Computed values

1. Ga₂Al intermetallic [P4/mmm], (001) slab, slab thickness = 6.1 Å: PBEsol+SOC work function 4.53 eV